Formula & Functional & Result \\
\hline
F-43m GaAs(110) on Fm-3m SrCl2(110) & r²SCAN+rVV10 with HSE06 band edges & valence offset (film less substrate) 3.42 eV; conduction offset (film less substrate) -1.92 eV \\
Fm-3m Au(100) on Im-3m Cr(100) & r²SCAN+rVV10 & work of separation 3.71 J/m²; shortest distance across 2.76 Å; contact potential 1.23 eV \\